{"compound": "CaY2ZrO6", "space_group": "R3", "system": "+6.75% shear strain between [0001] and [11-20]", "method": "HSE06", "remark": "doubtful", "direction-averaged hole mass mh (harmonic mean) [m0]": 2.686}
{"compound": "Ce2Rh3Al", "space_group": "R-3m", "method": "MACE-MPA-0 (machine-learned potential)", "bulk modulus [GPa]": 124}
{"compound": "PbHg2ZnTe4", "space_group": "I-4", "method": "MACE-MPA-0 (machine-learned potential)", "formation energy per atom [eV per atom]": -0.24}
{"compound": "HfZr3VO10", "space_group": "R3m", "method": "SevenNet-0 (machine-learned potential)", "single-crystal elastic constant C44 [GPa]": 127.6, "Poisson's ratio (Voigt–Reuss–Hill average)": 0.328, "polycrystalline longitudinal sound velocity [km s⁻¹]": 7.078, "polycrystalline transverse sound velocity [km s⁻¹]": 3.579, "Debye temperature from elastic constants [K]": 539.4}
{"compound": "MnAlBSnO6", "space_group": "R3", "system": "on the lattice of HgAlBSnO6", "method": "r2SCAN", "magnetization M [μ_B/atom]": 0.50}
{"compound": "Fe2Pd9Cu", "space_group": "P4/mmm", "method": "EAM (force field)", "remark": "without LO-TO splitting", "top zone-centre optical mode [cm^-1]": 227}
{"compound": "SeO2", "space_group": "Pmc21", "system": "+0.75% biaxial strain in the (100) plane", "method": "TASK", "E_onset (α = 10 μm⁻¹) [eV]": 5.125, "reflectance at 589 nm [%]": 10.03, "index of refraction at 589 nm": 1.927, "imaginary refractive index (589 nm)": 0.000, "index of refraction at 193 nm": 2.171, "imaginary refractive index (193 nm)": 1.036, "experiment": "unstrained SeO2 (P42/mbc): refractive index 1.76 (at 589 nm)"}
{"compound": "Pd2CdAuZn", "space_group": "Cmcm", "method": "r2SCAN", "mass per unit volume [g/cc]": 12.26, "average distance from each atom to its closest neighbor [Å]": 2.699, "unit-cell parameter a [Å]": 4.114, "unit cell dimension b [Å]": 18.67, "cell length c [Å]": 4.145, "mean Cd-site bond distance (CN = 12) [Å]": 2.935}
{"compound": "InGa6P7", "space_group": "R3m", "method": "PBEsol", "mean atomic volume [Å^3/atom]": 20.8}
{"compound": "AuCrS2", "space_group": "P2/c", "method": "PBEsol", "remark": "not the ground state", "magnetization M [μ_B/atom]": 0.75}
{"compound": "PtCu3Al", "space_group": "Imm2", "method": "optPBE-vdW", "N(E) within ~0.2 eV of EF [states/eV per atom]": 0.323}
{"compound": "TiIrCoCu", "space_group": "Pmmm", "method": "PBEsol", "magnetization M [μ_B/atom]": 0.16}